Calculations on MgZr3Pt2PdAl2 (space group Amm2) with PET-OMat-S (machine-learned potential) yield a formation energy of -0.87 eV per atom.
With LDA, we obtain for CsCO3 (space group R-3c) a formation energy of -1.59 eV per atom.
Calculations on InAlS2 (space group I212121) with PBEsol yield a formation energy of -0.67 eV per atom.
Calculations on WGe2 (space group I4/mmm) with SOGGA11 yield a formation energy of -0.01 eV per atom.
With r2SCAN, we obtain for SnRh2Cr (space group I4/mmm) a formation energy of -0.41 eV per atom.
With vdW-DF3-opt1, we obtain for Rb4HCl3 (space group Cmmm) (remark: doubtful: it includes the strain energy of another functional's geometry) a formation energy of -1.67 eV per atom.
With MACE-MPA-0 (machine-learned potential), we obtain for K2PBr5 (space group C2) a formation energy of -1.16 eV per atom.
Calculations on Ga4Zr3HfSb4 (space group I4mm) with vdW-DF-cx (remark: doubtful: it includes the strain energy of another functional's geometry) yield a formation energy of -0.47 eV per atom.
With r2SCAN+D3(BJ)-ATM, we obtain for H2MgO2 (space group Cm) a formation energy of -1.88 eV per atom. As measured, H2MgO2 (trigonal, P-3m1) has a formation enthalpy of -1.92 eV/atom.
Calculations on Sr2Si3Al (space group P-6m2) with r2SCAN yield a formation energy of -0.42 eV per atom.
Calculations on MnP-type NiSi with MACE-MPA-0 (machine-learned potential) yield a formation energy of -0.51 eV per atom. Measurements on NiSi (Pnma) find a formation enthalpy of -85.772 kJ/mol.
Calculations on MoPt3Zn2 (space group P4/mmm) with r2SCAN-L yield a formation energy of -0.46 eV per atom.